Compound & Symmetry & Theory & Magnetocrystalline anisotropy constant [MJ/m³] & E_MAE [meV per magnetic atom] \\
\hline
NiPd2Cu3 & P4/mmm & r2SCAN with spin–orbit coupling & -0.52 & -0.24 \\